First-principles data

AsKNiO4 [R-3, No. 148] by Boltzmann equation in r2SCAN+U (remark: without scattering by spins) → lattice thermal conductivity anisotropy κ_max/κ_min at 300 K (r2SCAN+U) 2.22, lattice thermal conductivity κl along the lowest-conductivity direction, calculated with r²SCAN+U at 300 K 2.77 W/m-K, r2SCAN+U BTE lattice thermal conductivity κ_lat at 300 K, averaged over x, y and z 5.04 W/m-K
manganese rhodium gallium germanide (Mn6Rh6Ga3Ge) [R-3m, No. 166] by DFT-r2SCAN (remark: the magnetic order is undecided) → largest atomic magnetic moment 3.88 Bohr magnetons, saturation magnetisation μ_0M_s 0.10 T, abs(P(EF)) 5 %, energy by which FM order is favored over the best competing order -118 meV per magnetic atom